Computed values

## K₄SeSO₆ (P3m1, #156), (0001) biaxial strain, ε∥ = -3%, ε⊥ = 0
PBEsol results
strain energy: 8.770 meV per atom
average in-plane stress (tensile positive): -2.757 GPa

## ordered Mg₀.₂₅Cd₀.₇₅S₀.₅Se₀.₅ (Fmm2, #42)
PBEsol results
effective mass of electrons: 0.13 m_0

## ScCuIn (F4̄3m, #216)
PBEsol results
remark: without LO-TO splitting
top zone-centre optical mode: 216 cm^-1

## As₂SSe₂ (R3̄m, #166), biaxial ε∥ = +1.5%, (0001) plane
r²SCAN+D3(BJ) results
remark: without LO-TO splitting
top zone-centre optical mode: 262 cm^-1

## w-boron nitride
HSE06+BSE results
n_BSE(589 nm): 2.120
experiment: BN (cubic (zincblende), F-43m): refractive index = 2.117 (at 589 nm, 300 K)

## LaSi₂Al₂ (I4/mmm, #139), in the unit cell of LaGa₂Al₂
HSE06 results
density of states N(E) averaged over approximately EF ± 0.2 eV: 0.471 states/eV per atom

## PbGeSi₈ (R3m, #160)
PET-MAD-S 1.6 (machine-learned potential) results
mean atomic volume: 22.2 A^3/atom

## lutetium orthoniobate (LuNbO₄) (Cmc2₁, #36)
PBEsol results
mean atomic volume: 12.9 A^3/atom

## CaSiGeO₅ (C2/c, #15)
HSE06 results
theoretical Eg: 5.72 eV

## AgCuSc2Se4 (I-42m), +1.5% uniaxial strain along [001], other dimensions held
HISS+SOC results
theoretical Eg: 2.66 eV

## TaMoSe₃Te (P3m1, #156)
r²SCAN+D3(BJ) results
lowest optical phonon frequency at Γ (imaginary shown as negative): 21.46 cm^-1

## Zn₂F₃I (Cm, #8)
rVV10 results
remark: doubtful
harmonic average of the effective mass of holes over crystal directions: 1.129 m_0

## half-Heusler LiMgP (F-43m)
r2SCAN results
mean atomic volume: 17.8 A^3/atom

## ordered Mo₀.₅W₀.₅Fe₃Si₂ (I4/mmm, #139)
MS-B86bl results
mean atomic volume: 11.1 A^3/atom

## PdIn₂ (Fm3̄m, #225)
r²SCAN+SOC results
density of states N(E) averaged over approximately EF ± 0.2 eV: 0.362 states/eV per atom
Fermi velocity averaged over the Fermi surface: 12.16 10⁵ m/s

## Zr₄GeC₂P (P6̄m2, #187)
rev-vdW-DF2 results
density of states N(E) averaged over approximately EF ± 0.2 eV: 0.336 states/eV per atom